DFT results

Y3Ni2Si2 [Immm], (100) surface, 8.0 Å film
functional: DFT (r2SCAN)
computed band gap: 0.00 eV

GeNi2SiTa2 [Pmc21]
functional: DFT (r2SCAN)
ΔEf: -0.58 eV/atom

Au2MgMn [Fm-3m]
functional: PET-OMat-S (machine-learned potential)
lowest optical-branch frequency at the BZ center (negative for an imaginary mode): 67.91 cm-1

IrSiY [Pnma], (010) slab, 4.2 Å film
functional: DFT (r2SCAN)
surface formation energy: 1.64 J/m^2